Computed values

alpha-Al2O3, substitutional Au impurity at the Al site (AuAl), charge -1, spin 1/2, about C1 symmetry / PBEsol on HSE06 geometries / net spin magnetization summed over all Al sites 0.00 electrons / net spin magnetization summed over all Au sites 0.51 electrons / net spin magnetization summed over all O sites 0.49 electrons
AlN, Ge-Hf pair (GeAl–HfAl), charge -1, spin 1/2, about Cs symmetry / DD-PBE0 on HSE06 geometries / net spin magnetization summed over all Al sites 0.18 electrons / net spin magnetization summed over all Ge sites 0.17 electrons / net spin magnetization summed over all Hf sites 0.37 electrons / net spin magnetization summed over all N sites 0.29 electrons